First-principles data

[HSE06-D3(BJ)//r²SCAN+rVV10] H-covered Si(110), reaction Si2H6(g) + H* → SiH3* + SiH4(g) (exchange with a surface group; the molecule's Si atom gives one of its own H atoms to the leaving group, and takes the surface's) at a surface Si atom, surface cell area 1.25 nm² (remark: not checked against measurements): binding energy before reaction (negative if bound) = -0.33 eV, reaction energy ΔE, separated reactants → separated products = -0.30 eV, energy change from separated reactants to products still adsorbed on the surface = -0.53 eV, ΔE_des of the gaseous product = 0.23 eV